Simulation summary

r2SCAN+rVV10 gives scandium-doped TiO2 anatase (2 Sc in place of titanium and 1 vacant oxygen site in 12 formula units) (relaxed to zero stress, lowest-energy configuration sampled, SG P1, axes as in ideal anatase, a ≤ b) (remark: this method missed its lab check; the cell is polar, so this may be a frozen ferroelectric's response) a soft-mode frequency ω_s in the a direction of 287 1/cm, a polar soft-mode frequency ω_SM along b of 84 1/cm, a polar soft-mode frequency ω_SM along c of 367 1/cm, a proportion of the ionic dielectric response along a arising from the soft phonon of 0.20, a ratio of the soft-mode dielectric strength to the ionic permittivity along b of 0.18 and a relative contribution of the soft mode to the lattice dielectric constant along c of 0.14.
DFT-LDA gives TiO2 (anatase, 8 f.u.) with O partially replaced by 1 N and 1 F (lowest arrangement found, stress-free, space group Cmm2, the ideal anatase cell's axes a ≤ b) (remark: the same calculation in r2SCAN+rVV10 missed its lab check) a soft-mode frequency ω_s in the a direction of 258 1/cm, a polar soft-mode frequency ω_SM along b of 169 1/cm, a polar soft-mode frequency ω_SM along c of 337 1/cm, a proportion of the ionic dielectric response along a arising from the soft phonon of 0.44, a ratio of the soft-mode dielectric strength to the ionic permittivity along b of 0.23 and a relative contribution of the soft mode to the lattice dielectric constant along c of 0.37.
DFT-LDA gives anatase-phase TiO2 ((112) film coherently strained by +2% in plane, C2/c, crystal frame of undistorted anatase with a ≤ b) (remark: the same calculation in r2SCAN+rVV10 missed its lab check; r2SCAN+rVV10 missed a lab check of how strain shifts anatase's soft mode) a soft-mode frequency ω_s in the a direction of 233 1/cm, a polar soft-mode frequency ω_SM along b of 233 1/cm, a polar soft-mode frequency ω_SM along c of 335 1/cm, a proportion of the ionic dielectric response along a arising from the soft phonon of 0.44, a ratio of the soft-mode dielectric strength to the ionic permittivity along b of 0.44 and a relative contribution of the soft mode to the lattice dielectric constant along c of 0.96.
DFT (PBEsol) predicts that TiO2 in the rutile structure with Ce occupying 1 of the Ti sites in 8 formula units (stress-free, space group Cm, the ideal rutile cell's axes a ≤ b) (remark: the same calculation in r2SCAN+rVV10 missed its lab check; functionals disagree on how polar it is; the cell is polar, so this may be a frozen ferroelectric's response; undoped rutile TiO2 comes out much too soft) has a soft-mode frequency ω_s in the a direction of 190 1/cm, a polar soft-mode frequency ω_SM along b of 190 1/cm, a polar soft-mode frequency ω_SM along c of 82 1/cm, a proportion of the ionic dielectric response along a arising from the soft phonon of 0.36, a ratio of the soft-mode dielectric strength to the ionic permittivity along b of 0.36 and a relative contribution of the soft mode to the lattice dielectric constant along c of 0.12.
r2SCAN+rVV10 gives the rutile modification of TiO2 ((101) film strained 25% of the way to the lattice of MoO2, space group P1, the ideal rutile cell's axes) (remark: this method missed its lab check; its symmetry isn't settled; r2SCAN+rVV10 missed a lab check of how strain shifts anatase's soft mode; undoped rutile TiO2 comes out much too soft) a soft-mode frequency ω_s in the a direction of 91 1/cm, a polar soft-mode frequency ω_SM along b of 94 1/cm, a polar soft-mode frequency ω_SM along c of 91 1/cm, a proportion of the ionic dielectric response along a arising from the soft phonon of 0.33, a ratio of the soft-mode dielectric strength to the ionic permittivity along b of 0.16 and a relative contribution of the soft mode to the lattice dielectric constant along c of 0.48.
r2SCAN+rVV10 predicts that perovskite-phase PbTiO3 ((001) film at +3% biaxial strain, space group Pmc21, pseudocubic axes a ≤ b) (remark: this method missed its lab check; functionals give different space groups; the cell is polar, so this may be a frozen ferroelectric's response; r2SCAN+rVV10 missed a lab check of how strain shifts anatase's soft mode) has a soft-mode frequency ω_s in the a direction of 59 1/cm, a polar soft-mode frequency ω_SM along b of 59 1/cm, a polar soft-mode frequency ω_SM along c of 77 1/cm, a proportion of the ionic dielectric response along a arising from the soft phonon of 0.80, a ratio of the soft-mode dielectric strength to the ionic permittivity along b of 0.80 and a relative contribution of the soft mode to the lattice dielectric constant along c of 0.69.
DFT (PBEsol) gives perovskite SrTiO3 with 6 Ca for Sr in 8 formula units (one quasi-random cell, stress-free, space group P42mc, pseudocubic axes a ≤ b ≤ c) (remark: the same calculation in r2SCAN+rVV10 missed its lab check; the perovskite cell's tilts and polarity may come from its cation order; the cell is polar, so this may be a frozen ferroelectric's response; omits the quantum motion that keeps real SrTiO3 non-polar) a soft-mode frequency ω_s in the a direction of 81 1/cm, a polar soft-mode frequency ω_SM along b of 81 1/cm, a polar soft-mode frequency ω_SM along c of 98 1/cm, a proportion of the ionic dielectric response along a arising from the soft phonon of 0.62, a ratio of the soft-mode dielectric strength to the ionic permittivity along b of 0.62 and a relative contribution of the soft mode to the lattice dielectric constant along c of 0.37.
DFT-LDA gives a (110) superlattice of rutile TiO2 and HfO2 (1 and 3 cation planes in turn, stress-free, space group Pm, the ideal rutile cell's axes a ≤ b) (remark: the same calculation in r2SCAN+rVV10 missed its lab check; the cell is polar, so this may be a frozen ferroelectric's response; undoped rutile TiO2 comes out much too soft) a soft-mode frequency ω_s in the a direction of 197 1/cm, a polar soft-mode frequency ω_SM along b of 197 1/cm, a polar soft-mode frequency ω_SM along c of 84 1/cm, a proportion of the ionic dielectric response along a arising from the soft phonon of 0.38, a ratio of the soft-mode dielectric strength to the ionic permittivity along b of 0.38 and a relative contribution of the soft mode to the lattice dielectric constant along c of 0.14.